First-principles data

We ran RPBE//rev-vdW-DF2 on the reaction Si2Cl6* → 2 SiCl3* on Si-terminated IrSi(011) (axes b < a < c) precovered with 3.8 PF3 per nm² (supercell area of 1.57 nm²) (remark: only an estimate, as no saddle converged; the reactant is unbound in this method, so this means little) and found that its activation energy from the adsorbed reactant is 4.61 eV.
We ran r2SCAN on a Ga atom (with a share of the trapped electrons; neighbours O at 1.88, 1.96 and 2.00 Å; nearest metal In at 2.77 Å; 1.57 Å from the defect) at an O vacancy holding one H (charge -1; as H on metal; the missing O was bonded to 3 Ga; nearest metals Ga at 1.6 Å, In at 2.2 Å, Ga at 2.3 Å, Ga at 2.9 Å and Ga at 3.4 Å) in amorphous In-Ga oxide (In:Ga = 1:2) (remark: not checked against measurements; a learned potential made the glass; metals trap two of the electrons, and in HSE06 such forms are almost never as stable as charge +1; without the cell's charged background, about 0.2 eV higher per unit of positive charge; with the core hole its sign may differ) and found that its initial-state Ga 1s core-level binding energy shift relative to the Ga average in the defect-free film is -0.05 eV and its change in the atom's initial-state Ga 1s binding energy on introducing the defect is -0.12 eV.
We ran r2SCAN with HSE06 band edges on Ru on Ti's site in rhombohedral BaTiO3 (space group R3m) and found that its maximum stable charge state is 4 e and its lowest value of q among the stable charge states is -2 e.
We ran optB88-vdW//rev-vdW-DF2 on Al-terminated Al₃Ta(110) with 17.2 F per nm² preadsorbed plus a further adsorbed F atom (supercell area of 1.4 nm²) (remark: the same calculation in rev-vdW-DF2 missed its lab check on clean surfaces; the surface itself rearranges; the layer rearranges into a lower form than its reference; the layer has a lower arrangement that the search missed; may include a further rebuilding of the surface; the layer is metastable) and found that its adsorption energy, with more negative values meaning stronger binding is -4.84 eV and its coverage-induced change in adsorption energy from the clean surface (positive if weaker) is 0.75 eV.
We ran ωB97M-V/SMD//B3LYP-D4 on F⁻-induced Ge-Si bond rupture with NH₄⁺ present in the GeH(OH)₂-SiH₃ cluster model of SiGe in aqueous media (explicit solvation by 3 extra waters, 1 molar etchant in preassociated form, associative channel) (remark: this method missed its lab check) and found that its relative Gibbs energy of the pre-reactive complex (25 °C, separated reactants as zero) is 18.2 kJ mol⁻¹, its ΔG of TS1 for Ge-F bond formation at 25 °C with respect to the separate reactants is 41.4 kJ mol⁻¹, its Gibbs free energy at 25 °C of adduct intermediate Int1 referenced to the infinitely separated reactants is 27.9 kJ mol⁻¹, its G(TS2) − G(separated reactants) for the Ge–Si bond-breaking step at 25 °C is 137.4 kJ mol⁻¹, its ΔG of the second intermediate vs. separated reactants (bond broken, new group bound to the center, 25 °C) is 123.4 kJ mol⁻¹ and its relative Gibbs energy of the third transition state (hydrogen transfer, 25 °C, separated reactants = 0) is 129.4 kJ mol⁻¹.
When C-site S neighboring a C-on-Si antisite in 4H-carborundum (4H polytype, charge +1, spin 1/2, on the hexagonal site of C and the quasi-cubic site of Si, about Cs symmetry, nucleus: C with 4 Si at 1.87 to 1.90 Å, 4.34 Å from the atom with the most spin, mean of 2 alike) is calculated with DD-PBE0 on HSE06 geometries, the A_iso(¹³C) is 16.1 MHz, the anisotropic ¹³C HFC A_aniso (A∥ = A_iso + 2A_aniso) is 1.34 MHz and the ∫(ρ↑ − ρ↓) dV over the atom's Voronoi cell is 0.014 electrons.
When a native P interstitial in zinc-blende gallium(III) phosphide (charge -1, C2 symmetry, local vibrational mode: the 2nd highest of 4 found about its light atoms) is calculated with HSE06 at r2SCAN's lattice, the harmonic wavenumber for a supercell of 64 lattice sites with single-k-point sampling is 445 cm-1.
We ran HSE06 ΔSCF on r2SCAN geometries on Zr-site Ti neighboring Zr-site Ga in monoclinic zirconium oxide (charge -1, atom: Ti with 7 O at 1.88 to 2.40 Å, part of the defect) (remark: such values missed their lab check, which had only other elements) and found that its Ti 2p XPS chemical shift vs. Ti on the Zr site (q = 0) is -0.32 eV.